First-principles data

hybrid DFT (HSE06) predicts that rhombohedral Zr2TiVN4 (zirconium titanium vanadium nitride) (space group R3m) has a density of states within about 0.4 eV of the Fermi energy of 0.364 states/eV per atom.
hybrid DFT (HSE06) predicts that trigonal YSc3In2N6 (yttrium scandium indium nitride) (space group P-3m1) has a computed largest gap near EF of 1.960 eV and a computed ε(lowest unoccupied) − ε(highest occupied) of 1.960 eV.